Computed values

| Compound | Space group | Functional | Second-order elastic constant C$_{44}$ [GPa] | ν$_H$ | Polycrystalline P-wave velocity [km/s] | Transverse sound velocity v$_t$ of the polycrystalline aggregate [km/s] | Debye temperature from elastic constants [K] |
|---|---|---|---|---|---|---|---|
| VW2N3 | R32 | SevenNet-l3i5 (machine-learned potential) | 98.37 | 0.336 | 6.186 | 3.075 | 478.4 |